We ran DFT-PBEsol on a neutral Sb vacancy (site 1 of 3) in Ba2PdCu3Sb4 in P-4m2 (30-atom cell, from the pure elements) (remark: doubtful) and found that its E_form is 1.14 eV.
We ran DFT (LDA) on neutral H in an interstitial position (H_i) in Cr1 I3 in P-31m (Cr-rich environment, 24 atoms per supercell) (remark: doubtful: it includes the strain energy of another functional's geometry) and found that its E_form is 0.99 eV.